Computed values

compound, symmetry, method, ΔE_mix vs. R3m SnSi3 and R3m SnGe3 [meV atom⁻¹]
rhombohedral GeSi2Sn, R3m, PET-OMat-S (machine-learned potential), 17.13